Computed values

Within RPBE on r²SCAN geometries, Fe on Si's site in CoSi2 (space group Fm-3m) (remark: not checked against measurements) is found to have a solution energy (against bulk Fe and bulk Si) of 0.82 eV.
An O atom (neighbours Zn at 1.87 Å (which has 3 O), In at 2.17 Å (6 O), In at 2.20 Å (5 O), In at 2.25 Å (5 O); 2.56 Å from the defect) at an O vacancy (charge +2; the missing O was bonded to 2 In, 1 Ga and 1 Zn; nearest metals In at 2.4 Å, In at 2.5 Å, Zn at 2.6 Å, Ga at 2.8 Å and Zn at 2.9 Å) in amorphous phase of In-Ga-Zn-O with 2:1:3 cation stoichiometry (1 eV line broadening, absolute energy scale set by the measured peak of ZnO) was studied in LAK with a full core hole on r²SCAN geometries (remark: such values missed their lab check; a learned potential made the glass), where its onset of the O K-edge absorption (where the cross-section reaches 0.25 Mb) equals 531.99 eV, its centroid of the O K-edge absorption (over 528 to 548 eV) equals 538.47 eV, its peak energy of the O K-edge absorption (1st of 3 peaks) equals 533.3 eV, its peak energy of the O K-edge absorption (2nd of 3 peaks) equals 536.6 eV and its peak energy of the O K-edge absorption (3rd of 3 peaks) equals 540.8 eV.
Zn on Hf's site near the interface of amorphous HfO2 on amorphous In3GaZn2O8 (0.9 Å into the amorphous HfO2 from interface 2, at a site bonded to 8 O, Fermi level at the VBM of amorphous In3GaZn2O8, against hcp Zn and hcp Hf) was studied in HISS (remark: one site in one model; a hybrid's energy for a metal is a doubtful reference; not checked against measurements), where its formation energy (charge -1) equals 11.90 eV and its formation energy (charge -2) equals 13.79 eV.
Within RPBE on r²SCAN geometries, zirconium diffusion via vacancies in NTi₂ (space group P4₂/mnm) (replacing titanium, with a titanium-site vacancy as its partner) (remark: not checked against measurements; activation energies built on it missed their lab check) is found to have a migration barrier (along [001]) of 2.26 eV, a upper bound on the migration barrier (in all three dimensions) of 2.30 eV and a top of the highest hop in which the guest moves (above the lowest guest-vacancy pair) of 2.00 eV.
a shorted capacitor of wurtzite Al0.67Sc0.33N (0001) on Mo(110) and under Ti-ended TiN(111) (8 cation planes thick, ordered alloy with zigzag chains of the rarer cation, bcc Mo and rock-salt TiN strained to fit the film, abrupt single-domain model, polarized away from the top interface) was studied in TASK on r²SCAN+rVV10 geometries (remark: the same calculation in HSE06 missed its lab check; the top electrode is strained by up to 5.6%), where its electron barrier (interface that the polarization points away from) equals 0.92 eV, its electron barrier (interface that the polarization points toward) equals 1.80 eV, its hole barrier (interface that the polarization points away from) equals 3.08 eV and its hole barrier (interface that the polarization points toward) equals 2.20 eV.
Within r2SCAN, a beryllium substitutional on zirconium (Be_Zr) in m-O₂Zr (total magnetization (μB): 1 for q = -1, 0 for q = -2) (remark: it has rearranged away from the named sites; one charge is never the lowest (negative U); the host also self-traps holes; such energies were too low in their lab check) is found to have a vertical photoionization energy (hole release from charge -1) of 1.53 eV.
Within HSE06 band edges on the r²SCAN+rVV10 line-up, a shorted capacitor of tetragonal (P4mm) PbTiO3 (001) between Al(001) electrodes (16 cation planes thick, ending in TiO2 below and PbO above, fcc Al strained to fit the film, abrupt single-domain model, polarized toward the top interface) (remark: this method missed its lab check; carriers spilled into the film in r2SCAN+rVV10, so barriers and fields reflect a pinned band edge, not the interface) is found to have an electron barrier (interface that the polarization points away from) of 0.28 eV, an electron barrier (interface that the polarization points toward) of 0.81 eV, a hole barrier (interface that the polarization points away from) of 2.68 eV and a hole barrier (interface that the polarization points toward) of 2.15 eV.
An O atom (bonded to 2 In and 1 Ga; 2.56 Å from the defect) at an O vacancy holding two H (charge 0; as two H on metals; the missing O was bonded to 2 In and 1 Ga; nearest metals Ga at 2.0 Å, In at 2.0 Å, In at 2.2 Å, Ga at 3.2 Å and Ga at 3.4 Å) in amorphous phase of In-Ga-Zn-O with 3:2:1 cation stoichiometry was studied in r2SCAN (remark: not checked against measurements; a learned potential made the glass; with the core hole its sign may differ), where its initial-state O 1s binding-energy shift (relative to its element's mean in the defect-free film) equals -0.22 eV and its initial-state O 1s binding-energy shift (relative to the same atom without the defect) equals -0.07 eV.
The carbon self-interstitial (Cᵢ) in cubic diamond (C) (total magnetic moment 1 μB for q = -1 and 0 μB for q = -2, metastable configuration at q = -2) was studied in DD-r²SCAN (remark: one charge would lose its carrier to a band; such values missed their lab check), where its relaxation energy (charge -1, from the geometry of charge -2) equals 0.06 eV, its Huang Rhys factor (charge -1, from the geometry of charge -2) equals 0.58, its effective phonon energy (charge -1, along the -1/-2 configuration coordinate) equals 97 meV, its relaxation energy (charge -2, from the geometry of charge -1) equals 0.05 eV, its Huang Rhys factor (charge -2, from the geometry of charge -1) equals 0.57 and its effective phonon energy (charge -2, along the -1/-2 configuration coordinate) equals 96 meV.
An O atom (neighbours Ga at 1.82 Å (which has 4 O), Ga at 1.86 Å (4 O), Zn at 1.91 Å (3 O); 3.62 Å from the defect) at an O vacancy (charge 0; the missing O was bonded to 2 Ga and 1 Zn; nearest metals Ga at 0.9 Å, Ga at 2.0 Å, Zn at 2.2 Å, Zn at 2.9 Å and Ga at 3.2 Å) in amorphous phase of In-Ga-Zn-O with 2:3:1 cation stoichiometry was studied in r2SCAN (remark: such values missed their lab check; a learned potential made the glass; includes a lasting rearrangement of the glass), where its quadrupole coupling C_Q of ¹⁷O equals 5.37 MHz and its field-gradient asymmetry η equals 0.56.
Within rev-vdW-DF2, SiCl4 adsorbed on Si-terminated IrSi(011) (axes b < a < c) precovered with 3.8 PF3 per nm² (1.57 nm² cell) is found to have a net Bader charge on the adsorbate of 0.03 e, a work function change on adsorption of -0.06 eV and a highest harmonic wavenumber of the adsorbate of 590 cm-1.
A Ga atom (bonded to 4 O; to 5 O without the defect; 3.48 Å from the defect) at interstitial H (charge -1; as H on metal; nearest metals Ga at 1.5 Å, Zn at 2.3 Å, Ga at 3.1 Å, Ga at 3.2 Å and Ga at 3.2 Å) in amorphous phase of In-Ga-Zn-O with 1:2:1 cation stoichiometry was studied in HSE06 on r²SCAN geometries (remark: such values missed their lab check; a learned potential made the glass; usually not the lowest form at this charge), where its quadrupole coupling C_Q of ⁷¹Ga equals 25.6 MHz.
Within r²SCAN on r²SCAN+rVV10 geometries, an N atom (bonded to 2 C and Ta; N-C 1.45 Å, N-Ta 1.94 Å; one of 2 alike) of intact adsorbed Ta(NMe2)5 on clean (010)-oriented NiSi surface (Pnma convention, b shorter than a and c) (surface coverage 0.44 nm⁻²) (remark: the thin slab distorts; the surface is metastable, as it has a lower form; at best metastable, as a reacted form is lower; a charge-transfer final state, so the main line may lie higher) is found to have a Bader charge of N (with the core hole, counting its charge) of -1.19 e and an adsorbate's gain of Bader electrons with the core hole (which overstates the charge transfer) of 0.70.
The reaction Si-Si + H2S → Si-SH + H-Si of one molecule with one Si-Si bond in a-Si:H with 10 at.% H (H₁₂Si₁₀₈ model) (mean from a sample of 3 typical bonds) was studied in r²SCAN on r²SCAN+rVV10 geometries (remark: the same calculation in r2SCAN+rVV10 missed its lab check on reaction energies; a learned potential made the glass; some cells of the glass have a lower form; many such bonds gave no path; at some sites the attacked bond doesn't fully break), where its reaction energy (from the free gas and the empty glass, negative if favourable) equals 1.28 eV.
Within r2SCAN, Re on Ga's site in beta-Ga2O3 (space group C2/m) (on the Ga site with 6 O neighbours at a mean 2.00 Å, net spin 2 μB at charge +2 and 3 μB at charge +1) (remark: the host also self-traps holes; from an extrapolated curve; such barriers missed their lab check, and real ones can be far lower) is found to have a classical capture barrier from the configuration-coordinate curves (hole capture at charge +1) of 0.02 eV.
Within DD-RSH-CAM, a copper substitutional on magnesium (Cu_Mg) in ordered Mg₀.₅Zn₀.₅Se (space group P-4m2) (ordered alloy) (remark: this method missed its lab check on levels) is found to have an emission width at 300 K (hole capture at charge -1) of 0.28 eV.
Within RPBE on rescaled r²SCAN geometries, a free-standing wire, 0.58 nm across and running along [001], of Ru₂Si (space group Pnma) (longitudinal transport at 300 K, one 15-atom Ru₁₀Si₅ unit per period) (remark: not checked against measurements; partly reconstructed from the ideal cut; functionals differ widely on its moments) is found to have a ballistic conductance (Fermi level shifted by -0.2 eV) of 1.17 G₀, a ballistic conductance (Fermi level shifted by -0.1 eV) of 1.16 G₀, a ballistic conductance (Fermi level shifted by +0.1 eV) of 1.31 G₀ and a ballistic conductance (Fermi level shifted by +0.2 eV) of 1.26 G₀.
A phosphorus substitutional on silicon neighboring antisite carbon on the silicon sublattice (P_Si–C_Si) in 4H-CSi (kk configuration on Si sites, total magnetic moment 1 μ_B for q = 0 and 0 μ_B for q = -1) was studied in HISS + one-dimensional multiphonon theory with HSE06 coupling (remark: one charge is never the lowest (negative U); from an extrapolated curve; other routes probably dominate; such values missed their lab check badly, and real capture can be far faster), where its direct multiphonon capture cross-section at 300 K (hole capture at charge -1) equals 5e-23 cm².
An O atom (bonded to 1 Al at 1.75 Å and 1 Zr at 1.94 Å with an angle of 177°; 1.5 Å from the defect's centre; 0.4 Å into the amorphous Al2O3 from the interface) at an O vacancy (charge +2; 0.5 Å into the amorphous Al2O3 from the interface) in a stack of amorphous ZrO₂/amorphous Al₂O₃ heterostructure was studied in PBEsol ΔSCF on HSE06 geometries (remark: atoms' shifts narrowly missed their lab check; one small model of the interface; includes a wider rearrangement of the stack; not converged with the cell's size), where its core-level O 1s binding-energy shift (relative to the same atom without the defect) equals -0.09 eV and its initial-state part of the O 1s shift (relative to the same atom without the defect) equals -0.03 eV.
the reaction Co(acac)2* → Co(CH3C(O)CHC(CH2)O)(acac)* + H* on Co/Si-terminated CoSi(100) precovered with 14.1 Si per nm² (1.56 nm² cell, acac: acetylacetonate) was studied in rev-vdW-DF2 (remark: this method missed its lab check on clean surfaces' barriers; the surface itself rearranges), where its energy of the transition state relative to the gas-phase reactant equals -1.10 eV and its energy of the transition state less that on the clean surface, both relative to the gas equals 1.18 eV.
An O atom (bonded to 1 In, 2 Ga and 1 Zn; to 1 In, 1 Ga and 1 Zn without the defect; 2.57 Å from the defect) at interstitial H (charge -1; as H on metal; nearest metals Ga at 1.8 Å, In at 1.9 Å, Ga at 2.2 Å, Ga at 3.2 Å and Ga at 3.3 Å) in amorphous phase of In-Ga-Zn-O with 1:4:1 cation stoichiometry was studied in HSE06 on r²SCAN geometries (remark: such values missed their lab check; a learned potential made the glass; usually not the lowest form at this charge; includes a lasting rearrangement of the glass), where its quadrupole coupling C_Q of ¹⁷O equals -3.02 MHz.
Within r2SCAN, an In atom (bonded to 6 O; 3.35 Å from the defect) at interstitial H (charge -1; as H on metal; nearest metals Ga at 1.7 Å, Ga at 1.9 Å, In at 3.3 Å, Ga at 3.4 Å and Ga at 3.4 Å) in amorphous indium gallium oxide with an atomic In:Ga ratio of 1:2 (remark: not checked against measurements; a learned potential made the glass; usually not the lowest form at this charge; without the cell's charged background, about 0.2 eV higher per unit of positive charge; with the core hole its sign may differ) is found to have an initial-state In 1s binding-energy shift (relative to its element's mean in the defect-free film) of 0.27 eV and an initial-state In 1s binding-energy shift (relative to the same atom without the defect) of -0.30 eV.
Within HSE06 ΔSCF on r²SCAN+rVV10 geometries, an In atom (in C2H6InO; bonded to O and C, and to 2 O of the surface) of the adsorbed product of the step O-InMe2* + H2O2 → O-InMe(OMe)* + H2O (earlier: InMe3 binds at O-H and loses Me as CH4) on bixbyite (Ia-3) In₂O₃ with a hydroxylated (111) face carrying bridging OH at an areal density of 3.4 nm⁻² (surface coverage 0.56 nm⁻²) (remark: not checked against measurements; the product may have lower forms) is found to have a core-level In 3d5/2 binding-energy shift (relative to In bonded to 3 C in gaseous InMe3) of -1.24 eV.
Within PBEsol ΔSCF on HSE06 geometries, an O atom (bonded to 1 Al at 1.76 Å and 2 Zn at 1.91 to 1.95 Å; bonded to the added Al; 5.5 Å into the amorphous InGaZnO4 from the other interface) at Al on Ga's site with added H (charge +1; 6.3 Å into the amorphous InGaZnO4 from the interface) in a stack of amorphous SiO2 on amorphous InGaZnO4 (model 2) (remark: atoms' shifts narrowly missed their lab check; one small model of the interface; includes a wider rearrangement of the stack) is found to have a core-level O 1s binding-energy shift (relative to the mean line inside the amorphous InGaZnO4 without the defect) of 0.26 eV, an initial-state part of the O 1s shift (relative to the mean line inside the amorphous InGaZnO4 without the defect) of -0.05 eV and a final-state (screening) part of the O 1s shift (relative to the mean line inside the amorphous InGaZnO4 without the defect) of 0.31 eV.
Within DD-PBE0 + transition-state theory with r²SCAN prefactors, H_i defect in amorphous In-Hf oxide, cation ratio In:Hf = 5:1 (155-atom cell, configuration 4) (remark: a learned potential made the glass; the activation energy is too high, to judge by measurements on In-Ga-Zn oxides) is found to have a log10 of the defect's diffusivity in cm²/s (charge +1, at 100 °C) of -18.4, a log10 of the defect's diffusivity in cm²/s (charge +1, at 200 °C) of -14.7, a log10 of the defect's diffusivity in cm²/s (charge +1, at 300 °C) of -12.4 and a log10 of the defect's diffusivity in cm²/s (charge +1, at 400 °C) of -10.7.
the antipolar Pbca phase of Hf₀.₅Zr₀.₅O₂ with Y and Ta substituted on 6.25% and 6.25% of the cation sites, respectively (epitaxial constraint: polar phase (001), biaxial strain -2%, orientation of lowest energy for this phase, 1 SQS, Hf₁₄Zr₁₄Y₂Ta₂O₆₄) was studied in PBEsol (remark: not checked against measurements), where its energy relative to the polar Pca21 film equals -42.1 meV per formula unit.
A niobium substitutional on zirconium (Nb_Zr) in B₂Zr (space group P6/mmm) was studied in optB86b-vdW on r²SCAN geometries (remark: not checked against measurements; may not be converged with the cell's size), where its solution energy (against bulk Nb and bulk Zr) equals 0.89 eV.
Within HSE06, a lead substitutional on aluminum (Pb_Al) in corundum (Al₂O₃) (most favourable atomic arrangement for each defect charge) (remark: the supercell may bias an open shell's anisotropy; not checked against measurements) is found to have a transition level above the valence band top at a hydrostatic volume change of -1.5% (0/-1) of 4.416 eV, a transition level above the valence band top at a hydrostatic volume change of +1.5% (0/-1) of 4.231 eV, a transition level above the valence band top at -2% biaxial strain in the (001) plane (0/-1) of 4.541 eV, a transition level above the valence band top at +2% biaxial strain in the (001) plane (0/-1) of 3.901 eV, a transition level above the valence band top at -1% strain under uniaxial stress along [100] (0/-1) of 4.359 eV and a transition level above the valence band top at +1% strain under uniaxial stress along [100] (0/-1) of 4.247 eV.
Within harmonic transition-state theory on rev-vdW-DF2, the Ru(CO)₄* → Ru(CO)₃* + CO* step on Al-terminated RuAl(100) already holding 7.4 CO* per nm² (1.07 nm² surface supercell) (remark: this method missed its lab check on clean surfaces' barriers; may be too fast, as any rise to the separated fragments isn't counted) is found to have a log10 of the reaction probability per collision from the gas (300 °C, if the layer doesn't block it) of 0.0.
the AbC AbC-stacked SnSSe/PtSe₂ heterobilayer with SnSSe on top, ordered Se-Sn-S from the bottom (anion positions in capital letters, lowest plane first, strained to remove the lattice mismatch) was studied in HSE06-D3(BJ) on r²SCAN+rVV10 geometries (remark: not checked against measurements), where its electrostatic potential step (vacuum above minus below) equals -181.9 mV.
thermal ALD of Mo on Mo(110) from MoCp2Cl2, then HI, then H2 (doses: 10 Pa for 2 s then 100 Pa for 10 s then 100 Pa for 10 s, with 5 s purges) was studied in a mean-field microkinetic model on optB88-vdW//rev-vdW-DF2 (worse than guessing on published processes) (remark: this model missed its lab check; the precursor already loosens a ligand as it lands; the model has no sink for the precursor's carbon, so any that stays limits growth; no growth of Mo, with solid C favoured; that may be false, as this functional puts deposition too far uphill), where its net Mo growth per cycle (100 °C) equals 0.00 atoms/nm², its net Mo growth per cycle (300 °C) equals 0.00 atoms/nm² and its net Mo growth per cycle (400 °C) equals 0.00 atoms/nm².
Within rev-vdW-DF2//r²SCAN+rVV10, the etch step (*O)3Si(CH3) + Cl(g) → (*O)3Si(CH2•) + HCl(g) (Cl• taking H) on (101) surface of α-cristobalite SiO₂ with a single-silanol density of 4.9 nm⁻² (1.63 nm² supercell) (remark: not checked against measurements; the product is barely a minimum) is found to have a desorption energy of the gaseous product of 0.35 eV.